Computed values

Calculations on a C atom (in C4H10O3P; bonded to 2 H and 2 C; one of 2 alike) of reacted BuPO3H2 (split into C4H10O3P (on Hf) and H (on O)) on non-crystalline HfO₂ carrying 6.7 OH per nm² of surface (adsorption density 0.42 nm⁻²) with r²SCAN ΔSCF on r²SCAN+rVV10 geometries (remark: its lab check passed, but had no case like this; one small patch, and a learned potential made the glass; other products may be lower) yield a C 1s BE (vs. E_vac of the adsorbate-free surface, one-point calibration to experiment) of 289.80 eV.